Simulation summary

BeCsB3O6 (space group #33) by r²SCAN → E_f -2.63 eV atom⁻¹
ordered In0.25Al0.75N (space group #31) by HSE06 → magnetization M 0.00 μB per atom
NdClF2 (space group #166) by rev-vdW-DF2 → calculated density 5.04 g/cm3, energy above the convex hull of competing phases 9 meV per atom
Sr4Pt5Cd (space group C2/m) by GGA-PBEsol → magnetization M 0.00 μB per atom